Calculated properties

- orthorhombic Bi2 Pd8 Sb1 in Immm: r2SCAN meta-GGA worst-axis ρ0λ 21.2 ×10⁻¹⁶ Ω m²
- tetragonal Hf1 In1 Zr2 in P4/mmm: r2SCAN meta-GGA worst-axis ρ0λ 14.6 ×10⁻¹⁶ Ω m²
- tetragonal Pd3 V1 in I4/mmm: r2SCAN meta-GGA worst-axis ρ0λ 22.5 ×10⁻¹⁶ Ω m²
- tetragonal Ba1 Pd1 Sn2 Zn1 in I-4m2: r2SCAN meta-GGA worst-axis ρ0λ 17.0 ×10⁻¹⁶ Ω m²
- orthorhombic Ca3 Ga2 Ge2 in Immm: r2SCAN meta-GGA worst-axis ρ0λ 190 ×10⁻¹⁶ Ω m²
- Pd6Pt2Au3 in P-1: r2SCAN meta-GGA worst-axis ρ0λ 12.9 ×10⁻¹⁶ Ω m², current spin polarization 40 %
- hexagonal Al5 Ba2 Ca3 Sn1 in P-6m2: r2SCAN meta-GGA worst-axis ρ0λ 105 ×10⁻¹⁶ Ω m²
- monoclinic Al3 Ga1 V4 in C2/m: r2SCAN meta-GGA worst-axis ρ0λ 29.0 ×10⁻¹⁶ Ω m²
- tetragonal Ba1 P2 Rh2 in I4/mmm: r2SCAN meta-GGA worst-axis ρ0λ 18.3 ×10⁻¹⁶ Ω m²
- tetragonal Ag1 Pd5 Si1 in P4/mmm: r2SCAN meta-GGA worst-axis ρ0λ 16.4 ×10⁻¹⁶ Ω m²
- monoclinic As1 Ni1 P2 Si1 in Cm: r2SCAN meta-GGA worst-axis ρ0λ 22.8 ×10⁻¹⁶ Ω m²
- tetragonal Al1 Fe2 Ge1 in P4/mmm: r2SCAN meta-GGA worst-axis ρ0λ 19.1 ×10⁻¹⁶ Ω m²
- tetragonal Ge2 In1 Mg1 Sr1 in I-4m2: r2SCAN meta-GGA worst-axis ρ0λ 41.0 ×10⁻¹⁶ Ω m²
- orthorhombic Fe5 Ge1 in Cmmm: r2SCAN meta-GGA worst-axis ρ0λ 12.2 ×10⁻¹⁶ Ω m², current spin polarization 62 %
- orthorhombic Au3 In5 La2 in Cmc2₁: r2SCAN meta-GGA worst-axis ρ0λ 52.1 ×10⁻¹⁶ Ω m²
- tetragonal Mg2 Pd1 Rh1 in P4/mmm: r2SCAN meta-GGA worst-axis ρ0λ 15.9 ×10⁻¹⁶ Ω m²
- monoclinic Ag2 La4 Ru1 in C2/m: r2SCAN meta-GGA worst-axis ρ0λ 26.6 ×10⁻¹⁶ Ω m²
- tetragonal Al2 Ir1 Pd1 Sr1 in P4/nmm: r2SCAN meta-GGA worst-axis ρ0λ 23.3 ×10⁻¹⁶ Ω m²
- monoclinic Ag1 Au7 Ga3 in C2/m: r2SCAN meta-GGA worst-axis ρ0λ 16.1 ×10⁻¹⁶ Ω m²
- tetragonal In5 Rh1 Yb1 in P4/mmm: r2SCAN meta-GGA worst-axis ρ0λ 22.5 ×10⁻¹⁶ Ω m²
- TaMn12 in Fmm2: r2SCAN meta-GGA worst-axis ρ0λ 58.7 ×10⁻¹⁶ Ω m², current spin polarization 4 %
- tetragonal Mo4 Zn5 in I4/mmm: r2SCAN meta-GGA worst-axis ρ0λ 30.7 ×10⁻¹⁶ Ω m²
- hexagonal Mn1 Ni3 Zr2 in P6₃/mmc: r2SCAN meta-GGA worst-axis ρ0λ 23.1 ×10⁻¹⁶ Ω m²
- Ti4NbMn5 in P4/mmm: r2SCAN meta-GGA worst-axis ρ0λ 29.4 ×10⁻¹⁶ Ω m², current spin polarization -35 %